Simulation summary

Within r2SCAN molecular dynamics, the recoil ejection of S from the surface of GaAs(100)-(2×2), ending in As-S pairs (kick along the outward normal to S, 2 S-Ga and 1 S-As bonds to the surface, 0.35 Å below the highest atom, 1.28 nm² cell at 0 K, one trajectory at 7.263 eV recoil) is found to have a normal kinetic energy of the S atom at 8.2 fs of 6.67 eV, a normal kinetic energy of the S atom at 17.11 fs of 5.25 eV, a normal kinetic energy of the S atom at 25.59 fs of 3.83 eV, a normal kinetic energy of the S atom at 37.97 fs of 2.25 eV, a normal kinetic energy of the S atom at 53.56 fs of 1.44 eV and a normal kinetic energy of the S atom at 71.24 fs of 1.08 eV.